Simulation summary

Task: estimate the r2SCAN + transition-state theory with a kT/h prefactor result for a Si DB with three C nearest neighbours near the interface of SiO$_2$/4H-SiC, polar faces (0.8 Å into the 4H-SiC from interface 1, the Si face, (0001), of 4H-SiC against SiO2, total charge 0, reaction: Si-H → H in one of that atom's back bonds) (remark: one path at one site in one model; the same calculation in HSE06 missed its lab check).
Answer: log10 of the zero-point-corrected forward rate per second (at 125 °C) -28.0 and log10 of the zero-point-corrected forward rate per second (at 400 °C) -11.0

Q: What does r2SCAN+rVV10//rev-vdW-DF2 give for atomic nitrogen on the Si-terminated (011) face of IrSi (axes b < a < c) (surface cell area 1.57 nm²) (remark: not checked against measurements; the surface itself rearranges; at best metastable in rev-vdW-DF2; the thin slab's top layer has slid)?
A: The mean formation energy per adsorbate (10.2 per nm², against N2(g)) is 0.56 eV and the mean formation energy per adsorbate (11.4 per nm², against N2(g)) is 0.58 eV.

Q: What does rev-vdW-DF2//r2SCAN+rVV10 give for the reaction HCl(g) → Cl(surface) + 1/2 H2(g) on silicon (111) surface, fully chlorine-terminated with one Cl per top Si atom, after adsorbing 5.2 Cl per nm² (1.15 nm² surface cell) (remark: r2SCAN+rVV10 missed its lab check on metals; a rebuilt layer, which a real surface needn't reach)?
A: The mean reaction energy (from zero up to this coverage) is -0.20 eV.

Task: estimate the DFT (r2SCAN) result for a P substitutional on Si in sinoite (disilicon dinitride oxide) (ground-state structure at each charge state q) (remark: not checked against measurements).
Answer: transition level above valence band (+1/-1) 3.95 eV, pressure coefficient of the transition level's height above the valence band (+1/-1) 51 meV/GPa and pressure coefficient of the transition level's depth below the conduction band (+1/-1) 15 meV/GPa

Q: What does transition-state theory on rev-vdW-DF2//r2SCAN+rVV10 give for the reaction C (second layer) + Si (top layer) → C (top layer) + Si (second layer) (direct exchange between the top two layers; the two bonded atoms swap places directly, with no adatom or vacancy to help) on clean Si(001)-2×1 (2.36 nm² cell) (remark: not checked against measurements; a bare dimer is flat rather than buckled in some state; a structure isn't fully relaxed; its electronic state is in doubt)?
A: The log10 of the rate constant of crossing the barrier in s⁻¹ (from an intermediate, 400 °C) is 0.3, the log10 of the rate constant of crossing the barrier in s⁻¹ (from an intermediate, 600 °C) is 3.3, the log10 of the rate constant of crossing the barrier in s⁻¹ (from an intermediate, 800 °C) is 5.2 and the log10 of the rate constant of crossing the barrier in s⁻¹ (from an intermediate, 1000 °C) is 6.5.

Q: What does DFT (r2SCAN) give for an O atom (bonded to 3 In and 2 Zn; 3.64 Å from the defect) at interstitial H (charge +1; as a hydroxyl; nearest metals Zn at 2.4 Å, Zn at 2.5 Å, Ga at 2.6 Å, In at 2.8 Å and Zn at 2.8 Å) in amorphous InGaZnO4 (cooled at 270 K/ps) (remark: such values missed their lab check; a learned potential made the glass; includes a lasting rearrangement of the glass)?
A: The quadrupole coupling C_Q of ¹⁷O is 1.72 MHz and the field-gradient asymmetry η is 0.66.

Q: What does HSE06 on r2SCAN geometries give for an O atom (bonded to 1 In and 2 Ga at 1.85 to 2.12 Å) in amorphous In-Ga-Zn oxide (In:Ga:Zn = 2:3:1) (defect-free, quenched sample 1) (remark: such values missed their lab check; a learned potential made the glass)?
A: The quadrupole coupling C_Q of ¹⁷O is 4.84 MHz.

Task: estimate the optB88-vdW//rev-vdW-DF2 result for the reaction Ir(EtCp)(cod)* → Ir(cyclo[CCH2CH2CHCHCH2CH2CH])(EtCp)* + H* on Ir(111) precovered with 3.7 NH per nm² (1.61 nm² cell, cod: 1,5-cyclooctadiene) (remark: the same calculation in rev-vdW-DF2 missed its lab check on clean surfaces' barriers; the search may have missed a lower arrangement of the layer; it binds differently on the clean surface).
Answer: energy of the transition state less that on the clean surface, both relative to the gas 0.29 eV

Q: What does r2SCAN+rVV10 give for the etch step *RuO + *F → RuOF(g) (the Ru is an adatom, and takes F from the terrace) on Ru(0001) with 1.0 F per nm² on its terrace (1.01 nm² cell) (remark: not checked against measurements; the open-shell product is less sure)?
A: The reaction energy (to the separated products) is 4.79 eV.

Q: What does ωB97X-D3(BJ) give for gaseous GeF4(NMe3) (name: tetrafluoro(trimethylamine)germanium)?
A: The Hirshfeld charge on the Ge atom is 0.62 e, the least positive Hirshfeld charge on one F atom is -0.26 e, the most positive Hirshfeld charge on one F atom is -0.23 e and the Hirshfeld charge on the trimethylamine ligand is 0.32 e.

Q: What does optB88-vdW//rev-vdW-DF2 give for the decomposition of surface-bound HCOOH to surface-bound CHOH and O on Mo(110) with 8.9 coadsorbed Cl atoms per nm² (surface cell area 1.12 nm²) (remark: the same calculation in rev-vdW-DF2 missed its lab check on clean surfaces' barriers; the layer rearranges into a higher form than its reference, and a lower one may exist; it binds differently on the clean surface)?
A: The energy of the transition state less that on the clean surface, both relative to the gas is 1.65 eV.

Q: What does optB88-vdW//rev-vdW-DF2 give for C$_2$H$_5$/HfN(100) with mixed Hf/N termination (remark: the same calculation in rev-vdW-DF2 missed its lab check; the program warned about an electronic state)?
A: The formation energy (against CH4(g) and H2(g)) is 0.50 eV.